ThCuRbSe3 (space group Cmcm) by r²SCAN+rVV10 → splitting of the top two valence bands 0.05 eV
K2Ga2As2O7 (space group Imm2) by r²SCAN shifted to the HSE06 gap → refractive index in the long-wavelength limit 1.68, electronic dielectric constant 2.81, real part of the complex refractive index at 589 nm 1.70, optical anisotropy Δn in the long-wavelength limit 0.046, birefringence at 589 nm 0.051, Abbe value 34
Zn(HSeO3)2·2H2O (space group P21/c) by r²SCAN + SOC → valence-band spin-splitting energy 0.00 meV, linear spin-splitting coefficient for holes 0.00 eV Å, spin-splitting energy ΔE (CB) 0.00 meV, conduction-band spin-splitting coefficient α 0.00 eV Å
Ga2AuY5 (space group I4/mcm) by r2SCAN → occupation n_4p per Ga atom 2.6, mean energy of the filled gallium 4p states measured from the Fermi level -1.76 eV
Li6Br5Cl (space group C2/m) by HSE06 → calculated E_g (direct) 6.30 eV, calculated fundamental gap including spin–orbit effects 6.12 eV, calculated lowest direct bandgap including spin-orbit interaction 6.12 eV
Y6As2TeSe3 (space group C2/m) by HSE06 → calculated band gap E_g 0.00 eV
Al3Ga2NiY3 (space group P-62m) by r2SCAN → imaginary part of the interband dielectric function at 0.5 eV 36, imaginary part of the interband dielectric function at 0.75 eV 31, imaginary part of the interband dielectric function at 1 eV 24, imaginary part of the interband dielectric function at 1.25 eV 24, imaginary part of the interband dielectric function at 1.5 eV 31, imaginary part of the interband dielectric function at 2 eV 22
EuAl2Te4 (space group P4/nbm) by r²SCAN+rVV10 → conduction-band density-of-states effective mass 0.18 m_e, effective DOS N_c (T = 300 K) 1.9e+18 cm^-3, gap to the next-higher conduction band in the same spin channel 0.92 eV, energy offset to the CBM of the other spin channel 0.13 eV, DOS effective mass m*_DOS (holes) 21 m_e, N_V (300 K) 2.5e+21 cm^-3
LaFeN3 (space group C2/m) by r2SCAN → E_hull 203 meV per atom, E_coh 5.21 eV per atom, calculated density 4.93 g/cc
AlAg4Mg3 (space group I4/mmm) by r2SCAN → formation energy per atom -0.19 eV per atom
NbV2Si (space group Cmcm) by r2SCAN → real relative permittivity (n² − k²) at 633 nm 4.0, optical dielectric constant (imaginary part, 633 nm) 25
PtFe3Sc2 (space group P63/mmc) by r2SCAN → λ at the reflectance dip 440 nm, reflectivity at the dip 48 %